Calculated properties

Compound  Case  Functional  Density of states within about 0.2 eV of the Fermi level [states/eV per atom]
intermetallic PdIn  (110) slab, roughly 14 Å in thickness, outermost In sites occupied by Al  PBEsol  0.386